DFT results

Compound, Space group, System, Method, Remark, Result, measured
MgZn5O6, P31m, "(10-10)-oriented surface, 4.9 Å film", HSE06@PBE, -, calculated smallest direct gap 3.575 eV, -
FeB4, Pnnm, -, LDA, doubtful: it includes the strain energy of another functional's geometry, energy of formation -0.3 eV/atom, -
HfWN2, P-6, -, GGA-PBE, doubtful: it includes the strain energy of another functional's geometry, energy of formation -1.1 eV/atom, -
Sc3Al, P63/mmc, "Y substituting for Sc, 16.7% Y", r²SCAN, -, lattice constant a 6.425 Å; lattice constant c 5.091 Å; mean distance from the doped site to its 12 nearest neighbours 3.196 Å; change in volume per atom 4.238 %, -
BeCd4Se2Te3, Cm, "(010)-oriented surface, 6.5 Å film", r²SCAN, -, ionization energy 5.7 eV, -
Au (gold), -, "(110)-oriented surface, 4.3 Å film", GGA-PBE, -, density of states within about 0.2 eV of the Fermi level 0.333 states/eV per atom, -
scheelite-type NaO4I, I41/a, "(001) surface, 8.8 Å film", PBE0@PBE, -, ionization energy 10.0 eV, -
ordered AlP0.2As0.8, R3m, -, GGA-PBE, -, lattice constant a 4.020 Å; lattice constant c 49.25 Å; density 3.364 g/cm³; mean distance to the nearest neighbour 2.450 Å; shortest distance between two atoms 2.388 Å, -
CuNbO3, C2/m, "(100)-oriented surface, 7.6 Å film", MACE-MPA-0 (machine-learned potential), -, surface energy 0.5 J/m2, -
VAlO3, R3c, "Sn on the vanadium site (Sn_V), 1 in 8", GGA-PBE, -, net spin moment of the cell 15 μB; largest spin moment on one atom 1.988 μB, -
antifluorite sodium oxide, -, "(111)-oriented surface, 19.2 Å film", GGA-PBEsol, -, surface energy 0.4 J/m2, -
ordered GeS0.5Se0.5, P21/m, "free-standing 2D crystal, 3 layers", HSE06@PBE, -, electron affinity 3.4 eV, -
AgFeO2, R-3m, "neutral Ag vacancy, 28-atom cell, from the pure elements", GGA-PBEsol, -, defect formation energy 0.0 eV, -
KO3Cl phase II, -, -, GGA-PBEsol, -, mean electronic relative permittivity 2.451; long-wavelength refractive index (mean over directions) 1.565; birefringence (extraordinary less ordinary index) -0.122, "KO3Cl (P21/m): size of the birefringence 0.115 (at 589 nm); KO3Cl (monoclinic, P21/m): refractive index 1.409 (at 589 nm, lower of two listed indices)"
Ta2NbC3, P-3m1, "(10-10)-oriented surface, 5.4 Å film", LDA, -, mean distance to the nearest neighbour 2.022 Å; distance between the film's outermost nuclei 4.240 Å; shortest distance between two atoms 1.992 Å, -
Pd2As3P, P1, -, LDA, -, mean distance from P to its 4 nearest neighbours 2.328 Å, -
Co2AsI, P-6m2, "(11-20)-oriented surface, 9.0 Å film", BLYP, doubtful: it includes the strain energy of another functional's geometry, surface energy 0.0 J/m2, -
TiB (titanium monoboride), Pnma, -, PW91, -, calculated band gap 0.0 eV, "band gap 0 eV (a metal, no gap)"
ordered In0.4Ga0.6As, C2, "(100)-oriented surface, 13.8 Å film", PET-OMat-S (machine-learned potential), -, surface energy 0.7 J/m2, -
Pt2Si3C3Sn2, P3m1, "B on the C site (B_C) (next to 1 Si), 1 in 12", GGA-PBEsol, -, substitution energy 0.4 eV, -
Ta2PdS6, C2/m, "neutral Pd-on-Ta antisite defect (Pd_Ta), 27-atom cell", PBE+D3(BJ), -, density of states within about 0.4 eV of the Fermi level 0.203 states/eV per atom, -
HgS (mercury sulfide), P3221, "Bi on the S site (Bi_S), 1 in 12", GGA-PBE, -, lattice constant c 9.795 Å; mean distance from the doped site to its 2 nearest neighbours 2.772 Å; change in volume per atom 4.069 %, -
ZrHfSe4, I-4m2, -, PET-OMAD-S (machine-learned potential), -, volume 25 Å³/atom, -
MgZn2O3, P3m1, "neutral Mg vacancy defect (Vac_Mg) (site 2 of 2), 36-atom cell", LDA, "doubtful: the moment doesn't fit the electron count, so bands are partly filled on this k-mesh", net spin moment of the cell 1.832 μB; largest spin moment on one atom 0.363 μB, -